{"formula": "orthorhombic C4H16Cl6N2Pt", "sg": "Immm", "case": "at p = 8 GPa", "xc": "HSE06+D3", "calculated band-gap energy [eV]": 3.14}
{"formula": "monoclinic C16H6N4O4", "sg": "P2_1", "case": "at p = 1.5 GPa", "xc": "HSE06+D3(BJ)", "calculated band-gap energy [eV]": 1.96}
{"formula": "rhombohedral Ba2BiSbO6", "case": "biaxially strained by +1% in the (0001) plane, cell otherwise fixed", "xc": "AM05", "calculated band-gap energy [eV]": 1.83}
{"formula": "triclinic C10H7N3", "sg": "P-1", "xc": "HSE06+D3", "calculated band-gap energy [eV]": 3.18}